DFT results

A neutral P vacancy defect (VP) in Li5PS [P4/mmm, No. 123] (56-atom simulation cell) was studied in DFT-r2SCAN, where its mean outward shift of the defect site's first shell of neighbours equals 0.108 Å and its largest shift of a host atom equals 0.239 Å.
A neutral Sr vacancy defect (VSr) in Sr2ZrTiO6 [C2/m, No. 12] (30-atom simulation cell) was studied in DFT-r2SCAN, where its mean outward shift of the defect site's first shell of neighbours equals 0.228 Å and its largest shift of a host atom equals 0.265 Å.
A neutral La vacancy defect (VLa) (next to 3 Sn and 3 Te) in La6Sn2Te3S [P-1, No. 2] (36-atom simulation cell) was studied in DFT-r2SCAN, where its mean outward shift of the defect site's first shell of neighbours equals -0.018 Å and its largest shift of a host atom equals 0.078 Å.
Within DFT-r2SCAN, a neutral Mn vacancy defect (VMn) (site 2 of 3) in Mn5O8 [R-3m, No. 166] (26-atom simulation cell) is found to have a mean outward shift of the defect site's first shell of neighbours of 0.087 Å and a largest shift of a host atom of 0.124 Å.
A neutral Fr vacancy defect (VFr) in FrSrF3 [Pm-3m, No. 221] (35-atom simulation cell) was studied in DFT-r2SCAN, where its mean outward shift of the defect site's first shell of neighbours equals 0.209 Å and its largest shift of a host atom equals 0.238 Å.
Within DFT-r2SCAN, a neutral Se vacancy defect (Va_Se) (next to 1 Ga and 3 V) in V3FeGaSe8 [R3m, No. 160] (26-atom simulation cell) (remark: doubtful) is found to have a mean outward shift of the defect site's first shell of neighbours of -0.130 Å and a largest shift of a host atom of 0.511 Å.
A neutral Sb vacancy defect (VSb) (5-fold site) in Sr2IrRh4Sb3 [P-4m2, No. 115] (30-atom simulation cell) was studied in DFT-r2SCAN, where its mean outward shift of the defect site's first shell of neighbours equals 0.122 Å and its largest shift of a host atom equals 0.414 Å.
A neutral Nb vacancy defect (VNb) (8-fold site) in Nb7Ir6 [R-3m, No. 166] (52-atom simulation cell) was studied in DFT-r2SCAN, where its mean outward shift of the defect site's first shell of neighbours equals -0.080 Å and its largest shift of a host atom equals 0.583 Å.